Task: estimate the DFT-r2SCAN result for CoPuC2 (Amm2).
Answer: shortest C–C distance 1.40 angstrom, shortest Co–C bond length 1.94 angstrom and shortest Pu–C bond length 2.66 angstrom

Task: estimate the r²SCAN+U result for IrTiCrO6 (P4_2nm).
Answer: shortest Cr–O bond length 1.94 angstrom, shortest Ir–O bond length 1.94 angstrom and shortest Ti–O bond length 1.94 angstrom

Q: What does DFT-r2SCAN give for Y3SbS2 (P-3m1)?
A: The shortest Y–S bond length is 2.81 angstrom and the shortest Y–Sb bond length is 3.02 angstrom.

Task: estimate the DFT-r2SCAN result for La4Pd2In5 (P2/m).
Answer: shortest Pd–Pd distance 2.90 angstrom, shortest La–Pd bond length 3.01 angstrom, shortest In–In distance 3.02 angstrom and shortest Pd–In bond length 3.02 angstrom

Q: What does r²SCAN+rVV10 give for ZrK2As2S6 (P-3)?
A: The shortest As–S bond length is 2.27 angstrom, the shortest Zr–S bond length is 2.58 angstrom and the shortest K–S bond length is 3.18 angstrom.

Task: estimate the r²SCAN+rVV10 result for Cs4Ac3BiS8 (R-3m).
Answer: shortest Bi–S bond length 2.90 angstrom, shortest Ac–S bond length 2.98 angstrom and shortest Cs–S bond length 3.51 angstrom

Q: What does DFT-r2SCAN give for Sn2HfCuS5 (Cmc2_1)?
A: The shortest Cu–S bond length is 2.27 angstrom, the shortest Hf–S bond length is 2.49 angstrom and the shortest Sn–S bond length is 2.60 angstrom.

Q: What does r²SCAN+rVV10 give for C15H11ClLiN3O4 (P-1)?
A: The shortest C–H bond length is 1.08 angstrom, the shortest C–N bond length is 1.33 angstrom, the shortest O–Cl bond length is 1.44 angstrom and the shortest Li–O bond length is 2.01 angstrom.

Q: What does r²SCAN+rVV10 give for Ca2NaBr5 (Cmcm)?
A: The shortest Ca–Br bond length is 2.80 angstrom and the shortest Na–Br bond length is 2.87 angstrom.

Q: What does r²SCAN+rVV10 give for BiK (P2_1/c)?
A: The shortest Bi–Bi distance is 3.03 angstrom and the shortest K–Bi bond length is 3.57 angstrom.

Q: What does r²SCAN+rVV10 give for Ta2FeS5 (Cmcm)?
A: The shortest Fe–S bond length is 2.21 angstrom and the shortest Ta–S bond length is 2.44 angstrom.

Q: What does r²SCAN+rVV10 give for KGeSe3 (P-1)?
A: The shortest Ge–Se bond length is 2.28 angstrom and the shortest K–Se bond length is 3.31 angstrom.